First-principles data

At the HSE06@PBE level, Sn3Ge5Se7Te (Pm) (strained +3.6% in shear between [100] and [010]) shows a calculated direct band gap of 1.048 eV.
At the r²SCAN level, Sn2GeSiO8 (Pmmm) (+2% biaxial strain in the (100) plane) shows a calculated direct band gap of 1.883 eV.